Calculated properties

| Compound | Symmetry | Method | Remark | ΔE(Cmcm − this structure) [eV/atom] |
|---|---|---|---|---|
| Hf1 I3 | P6₃/mcm, No. 193 | rev-vdW-DF2 | has imaginary modes | 0.001 |